When GaAlNP [Pmm2] is calculated with DFT (PBE), the lattice constant a is 3.510 Å, the lattice constant b is 3.573 Å, the lattice constant c is 4.948 Å, the density is 3.792 g/cm³ and the mean distance to the nearest neighbour is 2.084 Å.